MS-B86bl predicts that a neutral Ge monovacancy (VGe) (site 2 of 2) in BaLaRu2Ge2 [P4mm] (supercell size: 24 atoms) has a DOS near E_F (about ±0.4 eV) of 0.689 states/eV per atom.